First-principles data

We ran ωB97M-V/SMD//B3LYP-D4 on the aqueous oxidation of the In-P bond of InCl2(H2O)-PH2 (a cluster model of InP) by H2O2 (3 further explicit waters, etchant at 1 mol/L, multistep oxidation) (remark: this method missed its lab check; includes the metal's uptake of water; the metal may hold too few waters) and found that its ΔE_TS2 vs. isolated reactants, In-O formation + H transfer is 18.9 kJ mol⁻¹.